Crystal & Symmetry & Case & Functional & Remark & Result \\
\hline
uncovered (111) face of rhodium & - & Ta atom (bonded to 5 N, and to 2 Rh of the surface) of intact adsorbed Ta(NMe2)5, coverage 1.01 per nm² & RPBE ΔSCF on r2SCAN+rVV10 geometries & not checked against measurements; at best metastable, as a reacted form is lower; less sure for a transition metal in a compound & core-level Ta 4f7/2 binding-energy shift (relative to Ta bonded to 5 N in gaseous Ta(NMe2)5, after adding the adsorbate-free surface's work function) 0.12 eV \\
antipolar orthorhombic (Pbca) Hf0.5Zr0.5O2 with Al on 18.8% of the cation sites and compensating vacancies on 4.69% of the O sites & - & stress-free, one quasi-random Hf13Zr13Al6O61 cell & r2SCAN+rVV10 & - & effective coordination number of O 3.1; mean bond length of O 2.070 Å \\
NH$_2$/NH-terminated β-Si$_3$N$_4$(0001) (6.0 NH$_2$/nm², 6.0 NH/nm²) & - & etch step (*N)2(*NH)Si(OCH3) + HF(g) → (*N)2(*NH)SiF + CH3OH(g) (HF replacing OCH3), 1.50 nm² cell & r2SCAN+rVV10 & not checked against measurements & adsorption energy before reaction (negative if bound) -0.72 eV; reaction energy (from the separated reactants to the separated products) -0.49 eV; reaction energy (from the separated reactants to the adsorbed products, before desorption) -0.96 eV; desorption energy of the gaseous product 0.47 eV \\
amorphous InGaZnO4 (cooled at 270 K/ps) & - & O atom (bonded to 1 In and 2 Ga; 2.44 Å from the defect) at an O vacancy holding one H (charge -1; as H on metal; the missing O was bonded to 1 In, 1 Ga and 1 Zn; nearest metals Zn at 1.5 Å, Ga at 2.0 Å, In at 2.8 Å, In at 3.2 Å and Ga at 3.3 Å) & LAK on r2SCAN geometries & such values missed their lab check; a learned potential made the glass; it may ionize in a larger cell; metals trap two of the electrons, and in HSE06 such forms are almost never as stable as charge +1 & quadrupole coupling C_Q of ¹⁷O 5.10 MHz \\
step from cyclo[CH(O)CHCHCHCH]* and O* (initial state) to cyclo[CCHCH(O)CHCH]* and OH* (final state) on the Ru(10$\bar{1}$1) facet & - & - & harmonic transition-state theory on optB88-vdW//rev-vdW-DF2 & the same calculation in rev-vdW-DF2 missed its lab check on barriers & log10 of the forward rate constant in s⁻¹ (200 °C, per site at unit coverages) -3.0; log10 of the forward rate constant in s⁻¹ (300 °C, per site at unit coverages) -0.2; log10 of the forward rate constant in s⁻¹ (400 °C, per site at unit coverages) 1.8; log10 of the backward rate constant in s⁻¹ (300 °C, per site at unit coverages) 4.6 \\
aluminum & Fm$\bar{3}$m, #225 & Ti_Al + N_i defect complex, 108-site supercell, 4.34 Å apart, sharing 1 host neighbour, N beside 4 Al & DFT (r2SCAN) & - & change in the relaxation volume on pairing 0.2 Å³; largest displacement of a host atom 0.14 Å; Bader charge of Ti 0.92 e; shortest Ti-Al distance 2.72 Å; displacement of Ti off the lattice site 0.01 Å; Bader charge of N -2.46 e \\
an O vacancy near the interface of amorphous HfO2 on amorphous In2O3 & - & 6.5 Å into the amorphous In2O3 from interface 1, total charge 0, reaction: the O vacancy + H2 → 2 H on its cations & r2SCAN+rVV10 & one path at one site in one model; not checked against measurements & energy of the final state relative to the neutral site alone and H2 in the gas 0.38 eV \\
the reaction CH2N* → HCN* + H* on Al-terminated γ-TiAl(110) & - & - & rev-vdW-DF2 & not checked against measurements & reaction energy (each species adsorbed separately) -0.19 eV \\
Ca/Si co-substituted wurtzite GaN with cation-site fractions of 25% Ca and 25% Si & - & stress-free, one quasi-random Ga24Ca12Si12N48 cell & hybrid DFT (HSE06) & not checked against measurements & longitudinal sound speed along c at open circuit 7.78 km/s \\
HfCp2Cl2 adsorbed on hydroxylated monoclinic HfO2(-111), with 2.3 terminal OH and 2.3 bridging OH per nm² & - & coverage 0.76 per nm², intact & r2SCAN+rVV10 & - & deformation energy of the surface 1.21 eV; deformation energy of the adsorbate 1.65 eV; interaction energy of the deformed adsorbate and surface -4.48 eV; nonlocal dispersion term of the adsorption energy -0.71 eV \\
H at the Σ5 (210)[001] symmetric tilt grain boundary of Ir (fcc) & - & interstitial, 1.21 solute atoms per nm² & DFT (r2SCAN) & - & shortest H-Ir distance 1.81 Å; Bader charge of the H solute -0.04 e; expansion normal to the boundary, relative to the clean one 0.02 Å \\
α-Al2O3 & R-3c & interstitial Fe & G0W0@r2SCAN + r2SCAN relaxation energies & a lower state may be missing; less sure for a partly filled d or f shell; an unsure finite-size correction; the host's gap may be too narrow; not converged with the cell's size; not checked against measurements & transition level above valence band (+3/+2) 2.83 eV \\
amorphous SiO$_2$ surface with Si-CH$_3$ species at an areal density of 4.1 nm⁻² & - & O atom (in OH; bonded to H, and to Si of the surface) of reacted OH (bonded to the surface, from which CH3 came loose), coverage 0.69 per nm² & r2SCAN ΔSCF on r2SCAN+rVV10 geometries & its lab check passed, but had no case like this; one small patch, and a learned potential made the glass; other products may be lower & core-level O 1s binding energy (from the vacuum level of the adsorbate-free surface, calibrated to one measured line) 537.77 eV; core-level O 1s binding-energy shift (relative to the substrate's own line) 0.43 eV; initial-state part of the O 1s shift (relative to the substrate's own line) 0.03 eV; final-state (screening) part of the O 1s shift (relative to the substrate's own line) 0.40 eV \\
first transition state in the aqueous cleavage of the Si-O bond of Si(OCH3)2(CH2CH2CH3)-OCH3 by acid hydrolysis with H3O⁺ & - & 3 further explicit waters, etchant at 1 mol/L, associative path; at this point: Si-O forms & ωB97M-V/SMD//B3LYP-D4 & - & Si-O Wiberg bond order (bond to the leaving group) 0.47; intrinsic atomic orbital charge on the central Si 1.76 e; intrinsic atomic orbital charge on the leaving O -0.56 e; Si-O Wiberg bond order (forming bond) 0.19 \\
the gas-phase dissociative electron attachment e⁻ + C5Me5H → C5Me5⁻ + H & - & parent molecule: pentamethylcyclopentadiene & PBE0-D3(BJ)//ωB97X-D3(BJ) & not checked against measurements & thermochemical threshold energy at 0 K 1.92 eV \\
Si0.5Ge0.5(100)-(2×1), with one Cl on each dimer atom versus amorphous SiO2 with 4.1 OH per nm² & - & initial uptake of B2H6 with no inhibitor, precursor at 10 Pa & transition-state theory on optB88-vdW//r2SCAN+rVV10 (no better than guessing on published processes) & r2SCAN+rVV10 missed its lab check on sticking probabilities; first steps on ideal surfaces, not a film's selectivity; one patch of a glass that a learned potential made; the limits are for a further step that takes 1 s or no time; the slab has a lower form; this approach missed its lab check on selectivity; uptake on Cl-terminated SiGe may be too low & lower limit of log10 of the uptake rate on Cl-terminated SiGe over that on SiO2 (400 °C) -13.4; lower limit of log10 of the uptake rate on Cl-terminated SiGe over that on SiO2 (500 °C) -13.4; lower limit of log10 of the uptake rate on Cl-terminated SiGe over that on SiO2 (600 °C) -13.4; upper limit of log10 of the uptake rate on Cl-terminated SiGe over that on SiO2 (400 °C) -6.7; upper limit of log10 of the uptake rate on Cl-terminated SiGe over that on SiO2 (500 °C) -5.8; upper limit of log10 of the uptake rate on Cl-terminated SiGe over that on SiO2 (600 °C) -5.1 \\
h-boron nitride & - & substitutional Co on the B site & hybrid DFT (HSE06) & this method missed its lab check on levels & zero phonon line (electron capture at charge 0) 2.89 eV; relaxation energy (electron capture at charge 0) 0.50 eV; mean phonon energy (electron capture at charge 0) 132 meV; classical barrier to nonradiative capture (electron capture at charge 0) 2.89 eV; emission peak if radiative (electron capture at charge 0) 2.40 eV; emission width at 300 K (electron capture at charge 0) 0.61 eV \\
the reaction Al(CH3)I2* → Al(CH3)I* + I* on Al-terminated Al3Ta(110) & - & - & rev-vdW-DF2 & - & Al-I distance in the transition state (breaking bond) 4.57 Å; magnitude of the transition state's imaginary frequency (rigid slab) 16 cm-1; net Bader charge on the adsorbate in the transition state -0.93 e; zero-point correction to the forward barrier -0.01 eV \\
Σ3 (112)[1$\bar{1}$0] symmetric tilt grain boundary of CsCl-structured RuAl with substitutional Si on Al sites & - & 2.29 solute atoms per nm² & LAK + Landauer transport & the same calculation in r2SCAN missed its lab check on pure metals' clean boundaries; the solute hardly binds there; the solute's site lies off the boundary plane; may not be converged & specific resistance added to the clean boundary's 0.015 fΩ m²; specific resistance 0.712 fΩ m²; mean electron reflection probability 49.3 %; Landauer conductance per area 0.6921 ×10¹⁵ S/m² \\
gaseous InMe(OtBu)⁻ & - & singlet, anion of: (tert-butoxo)(methyl)indium & ωB97X-D3(BJ) & - & In-C distance (center to ligand) 2.263 Å; In-O distance 2.145 Å; C-In-O angle 89 degrees \\
penetration of atomic chlorine into the silicon-terminated (111) surface of NiSi$_2$ & - & 2.0 Cl atoms/nm², from its most stable site on the surface to that up to 2.58 Å deep & r2SCAN+rVV10 + harmonic transition-state theory on rescaled rev-vdW-DF2 geometries and vibrations & not checked against measurements; a lower route may have been missed; rough, as the saddle is mainly a motion of other atoms; the saddle leads to a state with a displaced host atom & log10 of the rate constant in s⁻¹ (200 °C) -59.4; log10 of the rate constant in s⁻¹ (300 °C) -47.0; log10 of the rate constant in s⁻¹ (400 °C) -38.3 \\
pair of neutral Mn and Nb atoms in vacuum & - & lowest electronic state found, classical scattering by the repulsive part of the potential, by centre-of-mass energy & scalar-relativistic r2SCAN & not checked against measurements & momentum-transfer cross section (at 100 eV) 3.49 Å²; momentum-transfer cross section (at 300 eV) 2.31 Å²; momentum-transfer cross section (at 1000 eV) 1.34 Å²; momentum-transfer cross section (at 3000 eV) 0.695 Å² \\
free-standing Hf$_{0.5}$Zr$_{0.5}$O$_2$ slab (parent phase: polar orthorhombic Pca21, orientation: (011), cation layers: 8) & - & polar axis c, Hf and Zr in alternate planes, with 3 HCl taken up on each face per 37 Å² cell & r2SCAN+rVV10 & not checked against measurements; it may have no barrier to the lower form; only metastable & change from the bulk in the spacing between cation layers 1 and 2 (counted from the polarization's positive face) -7.9 %; change from the bulk in the spacing between cation layers 2 and 3 (counted from the polarization's positive face) 4.1 %; change from the bulk in the spacing between cation layers 3 and 4 (counted from the polarization's positive face) 0.2 %; change from the bulk in the spacing between cation layers 4 and 5 (counted from the polarization's positive face) 1.1 %; change from the bulk in the spacing between cation layers 5 and 6 (counted from the polarization's positive face) 0.9 %; change from the bulk in the spacing between cation layers 6 and 7 (counted from the polarization's positive face) -1.7 % \\
3C-SiC & F-43m & Cd on Si's site, charge +1, 3 unpaired electrons, no free-carrier scattering & PBEsol (partly with r2SCAN force constants) + T-matrix and Boltzmann transport & the same calculation in r2SCAN missed its lab check on dopants that give free carriers; the defect's scattering is probably a little low; leaves out scattering by the defect's spin or reorientation; may not be converged in the phonon mesh; rough, as it's largely extrapolated to long waves; from a small supercell, whose images affect the defect strongly; sensitive to a small gap between the defect's levels & lattice thermal conductivity at 300 K (1e21 defects/cm³) 55.7 W/(m K) \\
MeOH adsorbed on fluorinated wurtzite ZnO(10-10), with 11.9 F per nm² & - & coverage 0.75 per nm², intact & r2SCAN+rVV10 & not checked against measurements; the surface is metastable, as it has a lower form & adsorption energy (negative if bound) -1.05 eV \\
amorphous phase of In-Ga-Zn-O with 2:1:3 cation stoichiometry & - & In atom (bonded to 6 O; 3.59 Å from the defect) at interstitial H (charge -1; as H on metal; nearest metals Zn at 1.7 Å, In at 2.0 Å, Zn at 3.0 Å, In at 3.0 Å and Zn at 3.5 Å) & LAK on r2SCAN geometries & such values missed their lab check, which had only other elements; a learned potential made the glass; usually not the lowest form at this charge & quadrupole coupling C_Q of ¹¹⁵In 103 MHz \\
HfSi2 & Cmcm & 0.2 at.% excess Si & r2SCAN + dilute-defect thermodynamics & this method missed its lab check on diffusion in compounds; a lower path may exist & effective activation energy at 300 °C of diffusion by the Hf vacancy, formation plus migration (along c) 5.54 eV; effective activation energy at 300 °C of diffusion by the Si antisite-vacancy pair, formation plus migration (along c) 4.37 eV; effective activation energy at 300 °C of diffusion by the divacancy, formation plus migration (along c) 3.56 eV; effective activation energy at 300 °C of diffusion by the Hf interstitial, formation plus migration (along c) 8.26 eV \\
polar orthorhombic (Pca21) HfO2 with Nd on 6.25% of the cation sites and compensating vacancies on 1.56% of the O sites & - & stress-free, one quasi-random Hf30Nd2O63 cell & r2SCAN+rVV10 & - & mean static permittivity (at fixed strain) 21.6; static permittivity along the long axis a (at fixed strain) 19.2; static permittivity along b (at fixed strain) 22.8; static permittivity along the polar axis c (at fixed strain) 22.8 \\
NiSi(010) (clean surface, Pnma indexing, b = shortest axis) & - & surface Ni atom (bonded to H and 5 Si, and to Al of the adsorbate; 0.2 Å above the adsorbate-free surface's top heavy atom) beside intact adsorbed AlH3(NMe3), coverage 0.89 per nm² & PBEsol ΔSCF on r2SCAN+rVV10 geometries & its lab check passed, but had no case like this; the thin slab distorts; the surface is metastable, as it has a lower form; its calibration, in a metal, may not carry over; at best metastable, as a reacted form is lower & core-level Ni 2p3/2 binding energy (from the Fermi level, calibrated to one measured line) 853.17 eV \\
clean (110) facet of W & - & reaction [S]* + AlMe3 → Me* + [S]AlMe2* (AlMe3 = trimethylaluminium) at a full inhibitor layer of butanethiol (bound by BuSH → C4H9* + S* + ½ H2; 2.7 per nm²), 1.48 nm² cell & rev-vdW-DF2//r2SCAN+rVV10 & not checked against measurements & transition-state energy (relative to the separated reactants) 0.29 eV; activation barrier (from the adsorbed state) 1.13 eV; reaction energy (from the separated reactants to the adsorbed products) 0.23 eV; reaction energy (from the separated reactants to the separated products) 3.89 eV \\
gas-phase reaction BH2N(CH3)2 → BH2N(CH2)(CH3) + H & - & - & r2SCAN+rVV10//PBE0-D3(BJ) & not checked against measurements & reaction enthalpy at 298 K 369.1 kJ/mol \\
H2S adsorbed on fluorinated hexagonal La2O3(0001), with 15.0 F per nm² & - & coverage 0.83 per nm², intact & HSE06-D3//r2SCAN+rVV10 & not checked against measurements; one of several forms of this termination; the surface is metastable, as it has a lower form & adsorption energy (negative if bound) -0.55 eV \\